PBEsol predicts that t-Hf₀.₅Zr₀.₅O₂:La (P42/nmc) with 12.5% La on the cation sublattice and 3.12% charge-compensating V_O on the O sublattice (polar-phase (111) in-plane lattice, ε_∥ = -2%, this phase in its lowest-energy epitaxial orientation, single quasirandom Hf₁₄Zr₁₄La₄O₆₂ supercell) (remark: not checked against measurements; the tetragonal cell is distorted, and is tetragonal only on average) has a shortest pseudocubic lattice parameter of 5.138 angstrom, a pseudocubic lattice parameter b_pc, with a_pc ≤ b_pc ≤ c_pc of 5.149 angstrom and a pseudocubic long-axis length of 5.156 angstrom. r²SCAN+rVV10 gives C₂H₄* on m-HfO₂(001) fluorinated with 7.6 bridging F per nm² (associative (non-dissociative) adsorption at 0.95 nm⁻²) (remark: one of several forms of this termination; the surface is metastable, as it has a lower form) a slab deformation energy of 0.13 eV, a distortion energy of the adsorbate, E_dist,ads of 0.01 eV, an adsorbate-slab interaction energy, excluding deformation energies of -0.80 eV, a non-local dispersion part of the adsorption energy of -0.22 eV, a change in zero-point vibrational energy on adsorption of 0.07 eV and a highest normal-mode wavenumber of the adsorbate in the harmonic approximation of 3235 cm⁻¹. r²SCAN+rVV10//rev-vdW-DF2 predicts that the reaction HBr* → Br* + H* on Si-terminated ZrSi2(021) (axes c < a < b) (remark: the same calculation in rev-vdW-DF2 missed its lab check; the saddle is mainly another motion than the bond's breaking) has an E_a from the adsorbed reactant of 0.11 eV and an E_TS − E(gas-phase reactant) of -0.21 eV. ωB97M-V//ωB97X-D3(BJ) gives the gas-phase dissociation ZnH(OtBu)⁺ → ZnH + OtBu⁺ (rearranged) (remark: not checked against measurements; unsure, as CCSD(T) disagrees) a ΔE of dissociation at 0 K of 0.74 eV. r²SCAN+rVV10 predicts that one Ne atom in vitreous SiO₂ (remark: a learned potential made the glass) has an E_sol (most stable site, vs. free gas, < 0 if bound, median of 5 cells) of -0.16 eV and a median of the minimum-energy-site solution energies of 5 cells (ZPVE included, free gas as reference, negative means bound) of -0.15 eV. rev-vdW-DF2 gives a single Mn adatom on bare β-Mo2N(001) (remark: the same calculation in r2SCAN+rVV10 missed its lab check on barriers) an adatom migration barrier for hopping in the most favourable direction of 0.580 eV. PW6B95-D3(BJ)//ωB97X-D3(BJ) gives the gas-phase formation of IrI(CO)₃ and CH₃CHCH₂ from Ir(CH₂CHCH₂)(CO)₃ and HI by protonolysis (remark: the same calculation in ωB97M-V missed its lab check on activation energies; part of the path wasn't followed, so the barrier may be higher) an activation enthalpy at 298 K relative to the separated reactants on the singlet surface of 20.6 kJ/mol. B2GP-PLYP-D3(BJ)//ωB97X-D3(BJ) gives the gas-phase DEA channel AlF₃(CO) + e⁻ → AlF₃⁻ + CO (remark: not checked against measurements) a minimum energy thermochemically required for the reaction at 0 K of -0.31 eV. r²SCAN+rVV10 predicts that the reaction B-N + H2 → B-H + H-N of one molecule with one B-N bond in amorphous SiBCN with 8% H (modelled as Si28B24N54C8H10) (at one 1.55 Å bond picked for a low transition state, with the attacked B bonded to 3 N, and the leaving N to 2 B and 1 Si at angles of 105° and 118° to the bond, with the molecule beside it, before it reacts) (remark: the glass is a bond-switching model) has a leaving-group distance d(B–N_lg) at the attacked B of 1.55 angstrom, a distance between the attacked B and the attacking H of the molecule of 6.09 angstrom, an interatomic distance between the reacting molecule's attacking H and the migrating H of 0.75 angstrom and a distance between the leaving N and the transferred H of 5.99 angstrom. HSE06 on r²SCAN+rVV10 geometries gives a 6-layer stack of H-MoTe2 in AbA BcB AbA BcB AbA BcB stacking (sites lettered from the bottom, anions in capitals) (remark: not checked against measurements) a contribution of layer 5 from the bottom to the conduction band minimum of 20 % and a contribution of layer 6 from the bottom to the conduction band minimum of 5 %. rev-vdW-DF2 gives the H-transfer step from adsorbed CH₃NH to the Ru(0001) surface, CH₃NH* → CH₃N* + H* (remark: this method missed its lab check) an E_a from the adsorbed reactant of 0.61 eV. PBE0-D3(BJ) gives the gas-phase reaction InMe2(iBu) → InHMe2 + Me2C=CH2 (remark: not checked against measurements) a molar enthalpy of reaction, Δ_rH_m, at 298 K of 91.7 kJ/mol and a molar reaction entropy Δ_rS_m at 298 K and 1 bar of 162 J/(mol K). HSE06 on r²SCAN geometries predicts that InAs (F-43m) with Y on 6.25% of the In sites (1.1×10²¹ cm⁻³) (periodic array of neutral dopants, at the undoped r2SCAN+rVV10 lattice, no spin-orbit coupling) (remark: not checked against measurements) has a centre of the Y d level in the conduction band measured from the top of the valence band of 2.90 eV, an E_bottom(Y d level in CB) − E_V of 2.90 eV, an upper limit of the conduction-band Y d level above the valence band maximum (VBM) of 2.90 eV, a filling fraction of the Y d band within the conduction band of 0.0 % and a degree of localisation on Y of the Y d level in the conduction band of 54 %. PBE0-D3(BJ) gives the gas-phase reaction Si(OiPr)4 + H2O → Si(OH)(OiPr)3 + iPrOH (remark: not checked against measurements; the barrier from the reactants' complex may be much higher) a single-step enthalpy barrier at 298 K from separated reactants of 83.5 kJ/mol and an entropic term ΔS‡ of the one-step barrier at 298 K and 1 bar, measured from separated reactants of -173 J/(mol K). LAK on r²SCAN geometries predicts that an In atom (neighbours O at 2.10, 2.11, 2.18, 2.22 and 2.34 Å; nearest metal Zn at 3.01 Å; 6.63 Å from the defect) at an O vacancy (charge +1; the missing O was bonded to 2 In and 2 Zn; nearest metals Zn at 2.0 Å, In at 2.3 Å, Zn at 2.5 Å, In at 2.9 Å and Zn at 3.3 Å) in amorphous oxide of In and Zn in the atomic ratio 1:5 (remark: a learned potential made the glass; it may ionize in a larger cell; this form is never the stable one in HSE06) has an integrated s spin density within the atom's PAW sphere of 0.003 electrons, a p-projected spin density integrated over the atomic PAW sphere of 0.000 electrons and a d-orbital spin population in the atom's PAW sphere of 0.000 electrons. PBEsol on r²SCAN geometries predicts that Ga diffusing by the vacancy mechanism in Al₃Sc (Pm3̄m, no. 221) (on the Al sublattice, in a pair with one Al vacancy) (remark: not checked against measurements; activation energies built on it missed their lab check) has a migration barrier in all three dimensions of 1.06 eV and an energy of the highest solute–vacancy exchange transition state above the lowest-energy solute–vacancy pair of 0.85 eV. ωB97X-D3(BJ) predicts that SiH₃N(CH₃)₂ + SiH₂ → CH₃N(CH₃)SiH₂SiH₃ (insertion, gas phase) has a d(Si–H) of the broken bond in the product of 3.15 angstrom, a Mayer bond order of the broken Si-H bond in the product of 0.00, a Si-Si distance (new bond in the product) of 2.33 Å, a Si-Si Mayer bond order (new bond in the product) of 0.94, a d(Si–H) of the new bond in the product of 1.49 angstrom and a Mayer bond order of the product's new silicon–hydrogen bond of 0.95. HSE06 gives Ba₂Mg₁₇ (R3̄m, no. 166) (r2SCAN-relaxed structure) a Sharvin conductance per unit area through the (0001) plane of 0.376 ×10¹⁵ S/m², a Sharvin conductance per unit area through the (101̄0) plane of 0.332 ×10¹⁵ S/m², a Sharvin conductance per unit area through the (112̄0) plane of 0.329 ×10¹⁵ S/m² and a Sharvin conductance per unit area through the (101̄1) plane of 0.342 ×10¹⁵ S/m². r²SCAN ΔSCF on HSE06 geometries gives a Ga atom (bonded to 4 O at 1.79 to 2.09 Å and 1 Cl at 2.52 Å; bonded to the added Cl; 0.5 Å into the amorphous InGa3Zn2O8 from the interface) at an O vacancy with added Cl (charge +1; 0.8 Å into the amorphous InGa3Zn2O8 from the interface) in a stack of a-Al₂O₃/a-InGa₃Zn₂O₈ stack (remark: atoms' shifts narrowly missed their lab check; one small model of the interface) a Ga 2p core-level shift (CLS) referenced to the same atom in the defect-free cell of 0.80 eV. PBE0-D3(BJ)//ωB97X-D3(BJ) gives the gas-phase dissociative electron attachment e⁻ + RhCp(py) → RhCp⁻ + pyridine (py: pyridine) (remark: not checked against measurements) a minimum energy thermochemically required for the reaction at 0 K of 1.41 eV. r2SCAN gives the Σ51 (551)[1-10] symmetric tilt grain boundary in fluorite NiSi2 a r_max of interstitial sites (site centre to nearest nucleus) of 2.49 angstrom. transition-state theory on CCSD(T)//PBE0-D3(BJ) predicts that the gas-phase reaction SiH3(nBu) → SiH2 + butane (remark: not checked against measurements) has a log10 of the high-pressure-limit unimolecular rate constant k∞ in s⁻¹ at 200 °C of -18.4, a log10 of the high-pressure-limit unimolecular rate constant k∞ in s⁻¹ at 300 °C of -12.8 and a log10 of the high-pressure-limit unimolecular rate constant k∞ in s⁻¹ at 400 °C of -8.8. r2SCAN gives lutetium-doped wurtzite Al₀.₈₃Sc₀.₁₇N (4.17% of cation sites) (no applied stress, one SQS realization with cell contents Al₃₈Sc₈Lu₂N₄₈, uniformly poled (one domain)) (remark: the same calculation in r2SCAN+rVV10 missed its lab check) a d33 of 10.7 pm/V, a d31 of -4.1 pm/V, a d15 of -2.7 pm/V and a d33,f with in-plane substrate clamping, along c of 6.94 pm/V. r2SCAN gives an In atom (bonded to 5 O at 2.09 to 2.27 Å) in amorphous oxide of In and Ga in the atomic ratio 2:1 (pristine structure from quench run 1) (remark: such values missed their lab check, which had only other elements; a learned potential made the glass) a C_Q(¹¹⁵In) of 241 MHz and an electric field gradient asymmetry parameter of 0.66.